DFT results

Ta<sub>3</sub>W<sub>2</sub>Mo (P4/mmm), (110) face, slab thickness = 9.1 Å; vdW-DF-cx (remark: doubtful: it includes the strain energy of another functional's geometry); surface formation energy 3.36 J m⁻²
Fe<sub>3</sub>N<sub>2</sub> (Pnma), (100) face, slab thickness = 11.4 Å; PET-OMat-S (machine-learned potential); surface formation energy 0.82 J m⁻²
La<sub>2</sub>AsBi (R-3m), (11-20) face, slab thickness = 8.9 Å; r²SCAN+SOC (remark: doubtful: it includes the strain energy of another functional's geometry); surface formation energy 0.99 J m⁻²
SnGe<sub>2</sub>SeTe<sub>2</sub> (Cm), (010) face, slab thickness = 8.4 Å; optB86b-vdW (remark: doubtful: it includes the strain energy of another functional's geometry); surface formation energy 0.36 J m⁻²
Y<sub>2</sub>IrNi (Amm2), (110) face, slab thickness = 8.4 Å; PBEsol; surface formation energy 1.32 J m⁻²
LaAuSn (P6<sub>3</sub>mc), (11-20) face, slab thickness = 4.8 Å; HSE06 (remark: doubtful: it includes the strain energy of another functional's geometry); surface formation energy 1.07 J m⁻²
BaMg<sub>2</sub>Si<sub>2</sub> (I4/mmm), (100) face, slab thickness = 11.5 Å; HSE06 (remark: doubtful: it includes the strain energy of another functional's geometry); surface formation energy 0.96 J m⁻²
Hf3RuZn2 (P4/mmm), (110) surface, 4.6 Å film; MACE-MPA-0 (machine-learned potential); surface formation energy 1.62 J m⁻²
CsUAuTe<sub>3</sub> (Cmcm), (110) face, slab thickness = 4.2 Å; PBEsol; surface formation energy 0.48 J m⁻²
BaMg2S3 (Immm), (010) surface, 5.2 Å film; GAM (remark: doubtful: it includes the strain energy of another functional's geometry); surface formation energy 0.31 J m⁻²
Au8InSn2 (C2/m), (001) surface, 19.3 Å film; optPBE-vdW (remark: doubtful: it includes the strain energy of another functional's geometry); surface formation energy 0.41 J m⁻²
CoNiCu4 (Cm), (010) surface, 7.4 Å film; MACE-MPA-0 (machine-learned potential); surface formation energy 1.70 J m⁻²